Computed values

hafnium titanium vanadium nitride (Hf2TiVN2) [Pm] | rMS-RPBEl (remark: doubtful: it includes the strain energy of another functional's geometry) | E_form: -1.05 eV/atom